Compound	Case	Functional	Remark	Result
amorphous HfO2 with 6.7 OH per nm²	reaction [C6H6N]* + GaMe3 → Me* + [C6H6N]GaMe2 (GaMe3 = trimethylgallium) at a full inhibitor layer of aniline (bound by aniline + OH* → C6H6N* + H2O; 4.2 per nm²), 1.19 nm² cell	HSE06-D3(BJ)//r2SCAN+rVV10	not checked against measurements; from a constrained structure, not a true saddle; one patch of a glass that a learned potential made	apparent activation energy relative to the separated reactants 1.18 eV; barrier height measured from the adsorbed state 1.76 eV
bare tetragonal W2N(001), of the β-Mo2N type	reaction MoO2Cl2 → MoO2Cl* + Cl* at a full inhibitor layer of (dimethylamino)trimethylsilane (bound by SiMe3(NMe2) → SiC5H14N* + ½ H2; 2.0 per nm²), 1.46 nm² cell	optB88-vdW//r2SCAN+rVV10	not checked against measurements; from a constrained structure, not a true saddle; its electronic state is in doubt; the slab has a lower form	apparent activation energy relative to the separated reactants -4.43 eV; barrier height measured from the adsorbed state 1.05 eV; ΔE‡ shift of the TS level by the inhibitor (inhibited − uninhibited, best site on each) 1.16 eV
bare cubic-phase TaN(100) with a distortion	reaction [C6H5N]H* + MoO2Cl2 → [C6H5N]MoO2Cl* + HCl at a full inhibitor layer of aniline (bound by aniline → C6H6N* + ½ H2; 3.9 per nm²), slab cell with a surface area of 1.54 nm²	r2SCAN+rVV10	not checked against measurements; from a constrained structure, not a true saddle; its electronic state is in doubt; the ideal slab's distortion is peculiar to this cell	apparent activation energy relative to the separated reactants 1.26 eV
bare Cu(111) surface	reaction Ta(NtBu)(NMe2)3 → Ta(NtBu)(NMe2)2* + NMe2* (Ta(NtBu)(NMe2)3 = (tert-butylimido)tris(dimethylamido)tantalum) at a full inhibitor layer of butanethiol (bound by BuSH → C4H9S* + ½ H2; 6.1 per nm²), less one molecule per cell,, slab cell with a surface area of 1.48 nm²	r2SCAN+rVV10	not checked against measurements; a surface atom is drawn up, over an unknown barrier; an inhibitor lifts off the surface, over an unknown barrier; an unconfirmed saddle; includes a rearrangement of the surface; the inhibitors move aside, over an unknown barrier	apparent activation energy relative to the separated reactants 2.12 eV; barrier height measured from the adsorbed state 2.78 eV; ΔE‡ shift of the TS level by the inhibitor (inhibited − uninhibited, best site on each) 3.51 eV
bare W(110)	reaction SiH3(NSi2H6) → SiH3* + NSi2H6* at a full inhibitor layer of aniline (bound by aniline → C6H6N* + ½ H2; 2.7 per nm²), 1.48 nm² cell	optB88-vdW//r2SCAN+rVV10	not checked against measurements; an unconfirmed saddle; other bonds change too; the true top may be higher	apparent activation energy relative to the separated reactants -0.41 eV; ΔE‡ shift of the TS level by the inhibitor (inhibited − uninhibited, best site on each) 4.44 eV
disordered RuO2 layer on Ru(0001), with 3.8 OH per nm² (a model of ruthenium's native oxide)	reaction O-H* + HfCpCl3 → O-Hf(C5H5)Cl2* + HCl (HfCpCl3 = trichloro(cyclopentadienyl)hafnium), 1.57 nm² cell	RPBE//r2SCAN+rVV10	r2SCAN+rVV10 missed its lab check on barriers; a higher saddle may lie on the way; its electronic state is in doubt; one patch of a glass that a learned potential made; other bonds change too	apparent activation energy relative to the separated reactants 2.08 eV
bare Ru(0001) surface	reaction RuO4 → RuO3* + O* at a full inhibitor layer of 1-octanethiol (bound by OctSH → C8H17S* + ½ H2; 5.7 per nm²), less one molecule per cell,, slab cell with a surface area of 1.57 nm²	rev-vdW-DF2//r2SCAN+rVV10	not checked against measurements; from a constrained structure, not a true saddle; the reference layer relaxed to a lower form	apparent activation energy relative to the separated reactants -3.84 eV; ΔE‡ shift of the TS level by the inhibitor (inhibited − uninhibited, best site on each) 0.70 eV
amorphous SiO2 film surface with an areal OH density of 4.1/nm²	reaction O-[C3H9Si]* + Si(OH)(OtBu)3 → O-Si(OtBu)3* + [C3H9Si]OH (Si(OH)(OtBu)3 = tris(tert-butoxy)(hydroxy)silane) at a full inhibitor layer of (dimethylamino)trimethylsilane (bound by SiMe3(NMe2) + H* → SiC3H9* + C2H7N; 2.8 per nm²), slab cell with a surface area of 1.45 nm²	optB88-vdW//r2SCAN+rVV10	not checked against measurements; from a constrained structure, not a true saddle; one patch of a glass that a learned potential made; the slab has a lower form	apparent activation energy relative to the separated reactants 2.47 eV; barrier height measured from the adsorbed state 3.51 eV
amorphous Si3N4 with 4.3 NH2 and 4.3 NH per nm²	reaction N-H* + SiCl4 → N-SiCl3* + HCl, 1.16 nm² cell	HSE06-D3(BJ)//r2SCAN+rVV10	r2SCAN+rVV10 missed its lab check on barriers; a lower path may exist; an adduct forms first, over the path's highest saddle; its edge-sharing tetrahedra may be unusually reactive; one patch of a glass that a learned potential made; the slab has a lower form	transition-state energy (relative to the separated reactants, after an earlier step) -0.58 eV; transition-state energy of an earlier step on adsorption (relative to the separated reactants) -0.40 eV
wurtzite ZnO(0001) surface hydroxylated with 5.6 OH/nm² at bridging sites	reaction Ru(tmm)(CO)3 → Ru(tmm)(CO)2* + CO (Ru(tmm)(CO)3 = tricarbonyl(trimethylenemethane)ruthenium) at a full inhibitor layer of (dimethylamino)trimethylsilane (bound by SiMe3(NMe2) + H* → SiC3H9* + C2H7N; 2.8 per nm²), less one molecule per cell,, slab cell with a surface area of 1.44 nm²	HSE06-D3(BJ)//r2SCAN+rVV10	not checked against measurements; from a constrained structure, not a true saddle; the polar slab has an unscreened field	apparent activation energy relative to the separated reactants 1.00 eV; barrier height measured from the adsorbed state 1.86 eV; ΔE‡ shift of the TS level by the inhibitor (inhibited − uninhibited, best site on each) 0.30 eV
hydroxylated hexagonal La2O3(0001), with 10.0 OH per nm²	reaction HfCl4 → HfCl3* + Cl* at a full inhibitor layer of butanethiol (bound by BuSH + OH* → C4H9S* + H2O; 5.8 per nm²), 1.20 nm² cell	optB88-vdW//r2SCAN+rVV10	not checked against measurements; an unconfirmed saddle; the inhibitors move aside, over an unknown barrier; the slab has a lower form; the surface has many forms, and lower ones may exist	apparent activation energy relative to the separated reactants 1.98 eV; barrier height measured from the adsorbed state 2.46 eV; ΔE‡ shift of the TS level by the inhibitor (inhibited − uninhibited, best site on each) 4.89 eV
hydroxylated (-111) surface of monoclinic ZrO2, with 4.5 bridging OH groups per nm²	reaction O-H* + HfCl4 → O-HfCl3* + HCl at a full inhibitor layer of (dimethylamino)trimethylsilane (bound by SiMe3(NMe2) + H* → SiC3H9* + C2H7N; 3.0 per nm²), slab cell with a surface area of 1.33 nm²	optB88-vdW//r2SCAN+rVV10	not checked against measurements; from a constrained structure, not a true saddle; the top may be a constrained point on the way into the layer	apparent activation energy relative to the separated reactants 1.06 eV; ΔE‡ shift of the TS level by the inhibitor (inhibited − uninhibited, best site on each) 3.17 eV